First-principles data

With DFT (PBEsol), we obtain for BPO4 (P1) (remark: doubtful) a harmonic average of the effective mass of holes over crystal directions of 4.710 m0.